CCSD(T)//ωB97X-D3(BJ) run on gas-phase ion-pair formation e⁻ + SnH2(SiH3) → SnH2⁺ (as loosely held pieces) + SiH3⁻ + e⁻ (remark: not checked against measurements) finished: thermochemical threshold at 0 K = 8.07 eV
r²SCAN ΔSCF run on Si2N2O [Cmc21], C on N's site, charge -1, atom: N with 3 Si at 1.70 to 1.75 Å, 2.8 Å from the defect (remark: such values missed their lab check) finished: N 1s BE shift vs. pristine crystal = -0.94 eV, initial-state contribution to the N 1s core-level shift relative to the perfect crystal = -0.90 eV, final-state relaxation contribution to the N 1s BE shift from the perfect-lattice value = -0.04 eV
transition-state theory on r²SCAN+rVV10 run on vitreous SiO₂, reaction Si-O + NH3 → Si-NH2 + H-O of one molecule with one Si-O bond, at one 1.63 Å bond picked for a low transition state, with the attacked Si bonded to 4 O, and the leaving O to 2 Si at an angle of 143° to the bond (remark: not checked against measurements; a learned potential made the glass; other bonds change too; may be several orders of magnitude too high; includes the molecule's move from another atom, where it may react more easily; no tunnelling or back reaction) finished: intrinsic rate constant at 25 °C with the molecule in place at the bond (log10 of the value in s⁻¹) = -2.6
ωB97M-V/C-PCM//B3LYP-D4 run on water-induced Si–N bond scission in aqueous Si(NH₂)₃-N(CH₃)₂ (a molecular model of SiCN), 3 further explicit waters, in pure water, associative path (remark: this method missed its lab check) finished: ΔGRC relative to isolated reactants (T = 25 °C) = 21.6 kJ mol⁻¹, ΔG_TS1 relative to the sum of the isolated reactants (Si–O bond making, T = 25 °C) = 65.8 kJ mol⁻¹, ΔG of the adduct intermediate with respect to the separate reactants at 25 °C = 2.4 kJ mol⁻¹, ΔG(isolated reactants → transition state 2) for cleavage of the Si–N bond at 25 °C = -0.2 kJ mol⁻¹, Gibbs free energy of the product complex relative to the separated reactants at 25 °C = -30.9 kJ mol⁻¹